Q: What does GGA-PBEsol give for a neutral Cu vacancy (next to 8 Au and 6 Cu) in Au5Cu4Al in P4/mmm (40-atom cell, from the pure elements)?
A: The energy of formation is 0.67 eV.

Task: estimate the GGA-PBEsol result for the (100) surface plane of La4BBrCl4 in #12 (8.6 Å thin film).
Answer: DOS within ~0.2 eV of E_F 0.452 states/eV per atom

Q: What does GGA-PBEsol give for the Co-Ni-Al compound CoNi3Al3 in #44?
A: The DOS within ~0.2 eV of E_F is 0.848 states/eV per atom, the spin polarisation near the Fermi level is -38.20 %, the Voigt–Reuss–Hill shear modulus is 63.19 GPa, the Young's modulus (Voigt–Reuss–Hill average) is 168.3 GPa, the highest spin magnetic moment among all atomic sites is 0.799 μB and the ν_VRH is 0.332.

Q: What does HISS+SOC give for the (010) surface plane of magnesium lanthanum zirconium oxide MgLa2ZrO6 in #14 (8.6 Å thin film)?
A: The calculated bandgap energy is 5.29 eV.